At the PET-OMat-S (machine-learned potential) level, tetragonal YFe2P2 (I4/mmm, #139) shows an elastic stiffness c44 of 114.2 GPa, a Voigt-Reuss-Hill Poisson ratio ν_VRH of 0.201, a polycrystalline P-wave velocity of 6.788 km/s, a transverse elastic wave velocity in the polycrystal of 4.151 km/s and a Debye temperature from elastic constants of 567.6 K.
At the PET-OMat-S (machine-learned potential) level, tetragonal ordered CdSe0.2Te0.8 (I-4m2, #119) shows an elastic stiffness c44 of 19.41 GPa, a Voigt-Reuss-Hill Poisson ratio ν_VRH of 0.329, a polycrystalline P-wave velocity of 3.156 km/s, a transverse elastic wave velocity in the polycrystal of 1.595 km/s and a Debye temperature from elastic constants of 162.7 K.
At the MACE-MPA-0 (machine-learned potential) level, trigonal MgIr2Sn2 (P-3m1, #164) shows an elastic stiffness c44 of 42.43 GPa, a Voigt-Reuss-Hill Poisson ratio ν_VRH of 0.327, a polycrystalline P-wave velocity of 3.991 km/s, a transverse elastic wave velocity in the polycrystal of 2.024 km/s and a Debye temperature from elastic constants of 252.5 K.
At the DFT (r2SCAN) level, cubic MgZrCuAg (F-43m, #216) shows an elastic stiffness c44 of 57.11 GPa, a Voigt-Reuss-Hill Poisson ratio ν_VRH of 0.324, a polycrystalline P-wave velocity of 4.840 km/s, a transverse elastic wave velocity in the polycrystal of 2.470 km/s and a Debye temperature from elastic constants of 317.2 K.